DFT results

At the r2SCAN meta-GGA level, cubic CGa2Ti6 (Fm-3m) (remark: doubtful) shows a V/N of 15.2 Å³/atom.

At the DFT (PBEsol) level, hexagonal CmCl3(0001) (P6_3/m) (slab thickness = 8.2 Å) shows a magnetization M of 1.75 Bohr magnetons per atom.

At the r2SCAN meta-GGA level, rhombohedral Ni4Zn(10-11) (R-3m) (slab thickness = 6.5 Å) shows an electronic DOS in a window of about ±0.2 eV centered on the Fermi energy of 0.916 states/eV per atom, a spin polarization near the Fermi level of -59.78 % and a largest atomic spin magnetic moment of 0.921 μB.

According to r2SCAN+SOC, tetragonal C5TaTi4(001) (I4/m) (slab thickness = 8.7 Å) has an electronic DOS in a window of about ±0.2 eV centered on the Fermi energy of 0.195 states/eV per atom.

At the DFT-LDA level, Te substituting for Bi (site 2 of 2) in RbKSn2Bi2 (P3m1) (1 in 8) (remark: doubtful: it includes the strain energy of another functional's geometry) shows a substitution energy of -0.24 eV.

At the HSE06 hybrid DFT level, a film with its surfaces parallel to the (100) planes of B2Ta2W (approximately 12 Å thick, indexed in the ordered unit cell, with Ti on the outermost Ta sites) shows an electronic DOS in a window of about ±0.2 eV centered on the Fermi energy of 0.356 states/eV per atom.

At the DFT (PBEsol) level, substitutional Hf on the Sn site (Hf_Sn) in NaCl-type SeSn (with 3.7% hafnium) (remark: doubtful) shows a net spin magnetization integrated over the cell of 0.363 μB and a largest atomic spin magnetic moment of 0.025 μB.

At the HSE06 hybrid DFT level, the (010) surface of Li3Tl2Br5 (C2/m) (6.3 Å film) shows a VBM depth below vacuum of 6.76 eV.

According to DFT-LDA, the (100) surface of LaCuGa3 (I4mm) (6.4 Å film) has a vacuum work function of 4.11 eV.

At the MS-PBEl level, the (10-10) surface of Pd6SnSb2 (P-62m) (12.9 Å film) shows an electronic DOS in a window of about ±0.2 eV centered on the Fermi energy of 0.380 states/eV per atom.

According to r2SCAN meta-GGA, triclinic Mo6Nb2Ti (P-1) has an a of 2.782 Å, a unit-cell parameter b of 6.889 Å, a unit-cell edge length c of 7.769 Å, a density ρ of 9.278 g cm⁻³, an average nearest-neighbor distance ⟨d_NN⟩ of 2.701 Å and a shortest nearest-neighbor distance of 2.677 Å.

According to N12, the neutral Sr vacancy (V_Sr) (next to 4 S and 2 Se) in tetragonal SSe4Sr5 (I4/mmm) (30-atom supercell, referenced to the pure elements) (remark: doubtful: it includes the strain energy of another functional's geometry) has a formation energy E_f of 6.63 eV.